Computed values

When the point defect Zn_Ga (4-fold site) in Ga3S4 (space group I4_1/amd) (site fraction 1/12) is calculated with DFT-r2SCAN, the D(E) averaged from about 0.4 eV below to about 0.4 eV above EF is 0.219 states/eV per atom.

We ran DFT-r2SCAN on Hf2Pd9Sn (space group P4/mmm) and found that its D(E) averaged from about 0.4 eV below to about 0.4 eV above EF is 0.160 states/eV per atom.

When La2Cu6P3 (space group P31m) is calculated with DFT-HSE06, the D(E) averaged from about 0.4 eV below to about 0.4 eV above EF is 0.346 states/eV per atom.

When the point defect Ru_Co in BaCoGa6 (space group P4/mmm) (site fraction 1/4) is calculated with WC, the D(E) averaged from about 0.4 eV below to about 0.4 eV above EF is 0.492 states/eV per atom.

When the neutral point defect H_i in SnSTe (space group C2) (24-atom supercell) is calculated with DFT-PBEsol, the D(E) averaged from about 0.4 eV below to about 0.4 eV above EF is 0.325 states/eV per atom.

When NbMoSi (space group P-62m) is calculated with DFT-HSE06, the D(E) averaged from about 0.4 eV below to about 0.4 eV above EF is 0.303 states/eV per atom.

We ran DFT-PBEsol on the neutral point defect Pt_Mo (site 1 of 4) in W2Mo7Pt3 (space group Pm) (24-atom supercell) and found that its D(E) averaged from about 0.4 eV below to about 0.4 eV above EF is 0.771 states/eV per atom.

When a vanadium-for-niobium substitution in NbSi (space group P2_13) (site fraction 1/16) is calculated with r²SCAN+SOC, the D(E) averaged from about 0.4 eV below to about 0.4 eV above EF is 0.461 states/eV per atom.

We ran DFT-HSE06 on MgRhZn (space group I4mm) and found that its D(E) averaged from about 0.4 eV below to about 0.4 eV above EF is 0.220 states/eV per atom.

We ran HISS on the point defect Sn_Mg in ordered Mg0.5Zn0.5La2 (space group P4/mmm) (site fraction 1/4) and found that its D(E) averaged from about 0.4 eV below to about 0.4 eV above EF is 1.033 states/eV per atom.

When the neutral point defect Va_Co in CaCo3B2 (space group P6/mmm) (36-atom supercell) is calculated with DFT-PBEsol, the D(E) averaged from about 0.4 eV below to about 0.4 eV above EF is 0.523 states/eV per atom.

We ran DFT-PBEsol on YSc2Hf3Ir6 (space group Immm) and found that its D(E) averaged from about 0.4 eV below to about 0.4 eV above EF is 0.588 states/eV per atom, its G_VRH is 61.25 GPa, its Hill Young's modulus EH is 166.1 GPa, its maximum phonon frequency at Γ (simulation cell) is 265.9 cm-1, its ΔH_mix relative to ScHfIr2 (I4/mmm) and YHfIr2 (I4/mmm) is 4.883 meV/atom and its Poisson's ratio (Voigt–Reuss–Hill average) is 0.356.

We ran LDA (VWN)+SOC on NbRh (space group P4/mmm) and found that its D(E) averaged from about 0.4 eV below to about 0.4 eV above EF is 0.861 states/eV per atom.

We ran BEEF-vdW on the neutral point defect Pt_Ga in VPtGa (space group I4mm) (27-atom supercell) and found that its D(E) averaged from about 0.4 eV below to about 0.4 eV above EF is 0.650 states/eV per atom.

We ran DFT-r2SCAN on the point defect C_Si in B20 nickel monosilicide (site fraction 1/16) and found that its D(E) averaged from about 0.4 eV below to about 0.4 eV above EF is 0.292 states/eV per atom.

We ran PBEsol+D3(BJ) on LaGe3 (space group R-3m) and found that its D(E) averaged from about 0.4 eV below to about 0.4 eV above EF is 0.403 states/eV per atom.

We ran HSE12s on the neutral point defect P_i in Zr5P2Se4 (space group C2/m) (33-atom supercell) and found that its D(E) averaged from about 0.4 eV below to about 0.4 eV above EF is 0.313 states/eV per atom.

When the point defect In_Pd (site 1 of 3) in Sr2Pd4CuSn3 (space group P-4m2) (site fraction 1/16) is calculated with r²SCAN+D3(BJ)-ATM, the D(E) averaged from about 0.4 eV below to about 0.4 eV above EF is 0.474 states/eV per atom.

When a neutral Y vacancy (next to 3 As, 2 P and 1 S) in Y8As4P3S (space group R-3m) (32-atom cell) is calculated with r²SCAN+SOC, the D(E) averaged from about 0.4 eV below to about 0.4 eV above EF is 0.200 states/eV per atom.

When SnGe14C (space group P3m1) is calculated with r²SCAN+SOC, the D(E) averaged from about 0.4 eV below to about 0.4 eV above EF is 0.072 states/eV per atom.

We ran r²SCAN-L on the neutral point defect Va_Ni in Ti2CoNi2Si4 (space group P-3m1) (36-atom supercell) and found that its D(E) averaged from about 0.4 eV below to about 0.4 eV above EF is 0.495 states/eV per atom.

We ran r²SCAN+SOC on La3N2S (space group P-3m1) and found that its D(E) averaged from about 0.4 eV below to about 0.4 eV above EF is 0.263 states/eV per atom.

We ran DFT-r2SCAN on the neutral point defect Va_Cu in CuSO4 (copper sulphate) (space group P-42c) (24-atom supercell) and found that its D(E) averaged from about 0.4 eV below to about 0.4 eV above EF is 0.141 states/eV per atom, its spin polarisation in the vicinity of the Fermi level is -51.78 %, its total magnetic moment per cell is 5 Bohr magnetons and its max. atomic spin moment ms is 0.876 Bohr magnetons.

We ran DFT-HSE06 on the point defect Ni_Cu (next to 4 Au, 4 Cu and 4 Zn) in Au2Cu3Zn3 (space group Pmmm) (site fraction 1/12) and found that its D(E) averaged from about 0.4 eV below to about 0.4 eV above EF is 0.238 states/eV per atom.

When RuCo2Rh3Al6 (space group Pmm2) is calculated with DFT-r2SCAN, the D(E) averaged from about 0.4 eV below to about 0.4 eV above EF is 0.257 states/eV per atom, the G_VRH is 129.8 GPa, the Hill Young's modulus EH is 322.7 GPa, the Poisson's ratio (Voigt–Reuss–Hill average) is 0.243, the longitudinal wave speed cL in a polycrystal is 7.107 km/s and the vt (polycrystal) is 4.140 km/s.

When the point defect Nb_Ru in LiAg3Ru2O6 (space group C2/m) (site fraction 1/6) is calculated with rMS-RPBEl, the D(E) averaged from about 0.4 eV below to about 0.4 eV above EF is 0.234 states/eV per atom, the spin polarisation in the vicinity of the Fermi level is -79.46 %, the total magnetic moment per cell is 9 Bohr magnetons and the max. atomic spin moment ms is 1.465 Bohr magnetons.

When the point defect Cu_Ag in Ca2AgGa3Ge4 (space group P-4m2) (doped with 25% copper) is calculated with DFT-r2SCAN, the D(E) averaged from about 0.4 eV below to about 0.4 eV above EF is 0.268 states/eV per atom.

When Y3AlO (space group R-3m) is calculated with DFT-PBEsol, the D(E) averaged from about 0.4 eV below to about 0.4 eV above EF is 0.560 states/eV per atom.

We ran optPBE-vdW on Ti4In9Hg (space group Pm) (middle pair) (remark: doubtful: the average over energy may be far from the value at the Fermi level itself, and can even change the other way) and found that its D(E) averaged from about 0.4 eV below to about 0.4 eV above EF is 0.736 states/eV per atom.

We ran DFT-PBEsol on a neutral Nb vacancy in NbNi4Al5 (space group P4/mmm) (40-atom cell) and found that its D(E) averaged from about 0.4 eV below to about 0.4 eV above EF is 0.434 states/eV per atom.

We ran DFT-HSE06 on Ta substituting for Nb (site 2 of 3) in Nb5SnGe2 (space group Fmmm) (1 in 20) and found that its D(E) averaged from about 0.4 eV below to about 0.4 eV above EF is 0.342 states/eV per atom.

We ran MS0 on ordered Hf0.75Zr0.25Se1.75Te0.25 (space group P3m1) and found that its D(E) averaged from about 0.4 eV below to about 0.4 eV above EF is 0.167 states/eV per atom.